First-principles data

We ran rev-vdW-DF2 on the reaction O2* → 2 O* on Si-terminated ZrSi2(021) (axes c < a < b) (remark: it probably has a faster way to split; the saddle is mainly another motion than the bond's breaking) and found that its O-O distance in the transition state (breaking bond) is 1.51 Å, its magnitude of the transition state's imaginary frequency (rigid slab) is 139 cm-1, its net Bader charge on the adsorbate in the transition state is -1.42 e and its zero-point correction to the forward barrier is -0.02 eV.